First-principles data

RbNiO6I [P312] was studied in GGA-PBEsol, where its calculated smallest direct gap equals 1.282 eV.

VCo2Pb [I4/mmm] (in the VCo2Ge lattice) was studied in HSE12s (remark: doubtful: a label or description may not fit the structure that was computed), where its elastic constant C11 equals 302.9 GPa and its elastic constant C12 equals 475.7 GPa.

La3Ni4Ga2 [C2/m] (biaxially strained by +0.8% in the (100) plane) was studied in rMS-RPBEl, where its density of states within about 0.2 eV of the Fermi level equals 0.768 states/eV per atom.

Within HSE, SrLi2SiTe4 [I222] is found to have an electron effective mass of 0.32 electron masses.

Pt2Ni [P-3m1] was studied in r²SCAN, where its formation energy equals -0.12 eV per atom.

CoFe7 [Fm-3m] was studied in SevenNet-0 (machine-learned potential), where its shear modulus (Hill average) equals 32.89 GPa, its Young's modulus (Hill average) equals 91.40 GPa, its elastic constant C11 equals 139.1 GPa, its elastic constant C12 equals 136.8 GPa, its elastic constant C44 equals 104.1 GPa and its Poisson's ratio (Hill average) equals 0.389.

Within N12, Ta11Mn [Cmmm] is found to have a volume of 17.1 Å³ per atom.

silicon [C2/m] (+3.6% biaxial strain in (010), no Poisson relaxation) was studied in rMS-RPBEl, where its hole mass (harmonic mean over directions) equals 0.288 m_e. Experimentally, unstrained Si (Fd-3m) has a hole mass of 0.49 m_e (300 K).

BaCuSb [P6_3/mmc] (biaxially strained by +1% in the (10-10) plane) was studied in GGA-PBEsol, where its volume equals 28.4 Å³ per atom.

Within PET-MAD-S 1.6 (machine-learned potential), Rh3IrAl4 [P4/mmm] is found to have a volume of 13.3 Å³ per atom.

ZrTiVN3 [P3m1] was studied in LDA, where its volume equals 9.7 Å³ per atom.

Within SevenNet-l3i5 (machine-learned potential), Sc2In3BN6 [P3m1] (remark: without LO-TO splitting) is found to have a highest zone-center phonon of 623 cm⁻¹.

A15 Ta3Au (biaxially strained by -1% in the (111) plane) was studied in r²SCAN, where its density of states within about 0.2 eV of the Fermi level equals 1.358 states/eV per atom, its energy relative to the unstrained cell equals 2.159 meV/atom and its mean in-plane stress, positive in tension equals -2.097 GPa.

Within r2SCAN+D3(BJ), C18H10Cl2As2 [P2_1/c] (remark: doubtful) is found to have a hole mass (harmonic mean over directions) of 4.326 m_e.

Within WC, MgY2HfO6 [R3] is found to have a volume of 12.6 Å³ per atom.

Sc4SnSe3 [Cmmm] was studied in r²SCAN, where its bulk modulus equals 78 GPa.